With r2SCAN+U+rVV10, we obtain for gamma-FeO(OH) (space group Cmc21) an elastic constant C44 of 71.6 GPa, an elastic constant C55 of 73.7 GPa and an elastic constant C66 of 18.3 GPa.
With DFT-r2SCAN, we obtain for orthorhombic Mn5ON4 (space group Immm) an elastic constant C11 of 325 GPa, an elastic constant C12 of 125 GPa, an elastic constant C13 of 97.5 GPa, an elastic constant C22 of 263 GPa, an elastic constant C23 of 131 GPa and an elastic constant C33 of 320 GPa.
With r2SCAN+rVV10, we obtain for tetragonal AgGaSiSe4 (space group I-4) an elastic constant C11 of 59.5 GPa, an elastic constant C12 of 24.3 GPa, an elastic constant C13 of 36.7 GPa, an elastic constant C33 of 58.6 GPa, an elastic constant C44 of 30.1 GPa and an elastic constant C66 of 26.9 GPa.
Calculations on monoclinic Th(NO3)2(OH)2·2H2O (space group C2/c) with r2SCAN+rVV10 yield an elastic constant C11 of 107 GPa, an elastic constant C12 of 36.4 GPa, an elastic constant C13 of 17.0 GPa, an elastic constant C22 of 89.6 GPa, an elastic constant C23 of 34.5 GPa and an elastic constant C33 of 47.0 GPa.